First-principles data

compound & case & functional & remark & C_Q(⁷¹Ga) [MHz] \\
\hline
non-crystalline InGaZnO4 & Ga atom (bonded to 5 O at 1.86 to 2.01 Å), defect-free, quenched sample 6 & LAK on r²SCAN geometries & such values missed their lab check; a learned potential made the glass & 13.1 \\